DFT results

- brannerite-type CdV2O6 (space group C2/m): revPBE calculated minimum direct energy gap 2.236 eV
- GeSi5N8 (space group Pm, no. 6), -1.6% isotropic strain within the (001) plane: HSE06@PBE calculated minimum direct energy gap 5.868 eV
- SnGe9Si6 (space group P3m1, no. 156), ε_[0001] = -0.5%, uniaxial: GFN1-xTB (tight binding) (remark: doubtful: the gap is so narrow that the bands may be crossed or inverted) calculated minimum direct energy gap 0.202 eV
- GeSiO4 (space group R-3m, no. 166): LAK calculated minimum direct energy gap 4.746 eV
- SnGeSi6 (space group P-42m), at 6 GPa: PBE0 calculated minimum direct energy gap 1.299 eV
- TiHfO4 (space group C2, no. 5), +1% isotropic strain within the (001) plane: GLLB-SC calculated minimum direct energy gap 5.076 eV
- Ge2BiSbS5 (space group Cm, no. 8): PBEsol calculated minimum direct energy gap 0.230 eV
- In3GaSe3S (space group P3m1), -0.8% biaxial strain in the (0001) plane: GW (G0W0 from PBEsol) calculated minimum direct energy gap 1.168 eV
- Sn3GeSi2N8 (space group Pm, no. 6), +2% isotropic strain within the (001) plane: PBE0@PBE calculated minimum direct energy gap 2.947 eV
- GaInS2 (space group P63mc, no. 186), same cell size and shape as InGaSe2: HSE06@PBE calculated minimum direct energy gap 1.164 eV
- InSc5N6 (space group P4/mmm, no. 123): PBE0 calculated minimum direct energy gap 1.868 eV
- InGaAlAs3 (space group P3m1): HSE06 calculated minimum direct energy gap 1.040 eV